Calculated properties

Task: estimate the LDA result for a neutral Hf vacancy (next to 4 C and 2 N) in Hf8C5N3 in R-3m (32-atom cell).
Answer: DOS near E_F (about ±0.4 eV) 0.176 states/eV per atom

Q: What does r²SCAN give for tetragonal Al2Rh3W in P4/mmm?
A: The DOS near E_F (about ±0.4 eV) is 0.357 states/eV per atom, the Hill-averaged shear modulus G_H is 141.6 GPa, the polycrystalline Young's modulus (Hill) is 356.9 GPa, the elastic stiffness coefficient c11 is 460.2 GPa, the elastic stiffness coefficient c12 is 123.4 GPa and the elastic stiffness coefficient c13 is 171.5 GPa.

Task: estimate the PBEsol result for Mg substituting for Zn (site 3 of 3) in YZn12 in C2/m (1 in 24).
Answer: DOS near E_F (about ±0.4 eV) 0.227 states/eV per atom

Task: estimate the MN15-L result for Ag on the Pt site (site 1 of 3) in rhombohedral Pt10Na3Si5 in R32 (on 1 of 20 sublattice sites).
Answer: DOS near E_F (about ±0.4 eV) 0.285 states/eV per atom

Q: What does r2SCAN+SOC give for Mg substituting for In in PdCu4In in F-43m (1 in 4)?
A: The DOS near E_F (about ±0.4 eV) is 0.346 states/eV per atom.

Q: What does SG4 give for Mg on the Ag site (site 1 of 3) in orthorhombic Ag5IrSc6 in Immm (on 1 of 10 sublattice sites)?
A: The DOS near E_F (about ±0.4 eV) is 0.829 states/eV per atom.

Task: estimate the r2SCAN+rVV10 result for W on the vanadium site (site 1 of 7) in orthorhombic MnV15 in Cmmm (on 1 of 30 sublattice sites).
Answer: DOS near E_F (about ±0.4 eV) 1.388 states/eV per atom

Task: estimate the HSEsol result for cubic PdTi6Sb in Pm-3.
Answer: DOS near E_F (about ±0.4 eV) 0.668 states/eV per atom, Hill-averaged shear modulus G_H 74.49 GPa, polycrystalline Young's modulus (Hill) 191.3 GPa, elastic stiffness coefficient c11 259.8 GPa, elastic stiffness coefficient c12 91.71 GPa and elastic stiffness coefficient c44 68.73 GPa

Task: estimate the LDA result for Cr on the Ta site in GaTa2C MAX phase in P6_3/mmc (on 1 of 16 sublattice sites).
Answer: DOS near E_F (about ±0.4 eV) 0.401 states/eV per atom

Q: What does r2SCAN+SOC give for a neutral vacant Sr site in rhombohedral Zr2HfSrN4 in R3m (cell size N_atoms = 32)?
A: The DOS near E_F (about ±0.4 eV) is 0.212 states/eV per atom.

Task: estimate the PBEsol result for orthorhombic In2Mg5Sr in Immm (remark: doubtful: it relaxed to a cell whose proportions differ from the given one's by over 8%).
Answer: DOS near E_F (about ±0.4 eV) 0.401 states/eV per atom

Task: estimate the PBEsol result for tetragonal MoSiC2 in P-4m2.
Answer: DOS near E_F (about ±0.4 eV) 0.635 states/eV per atom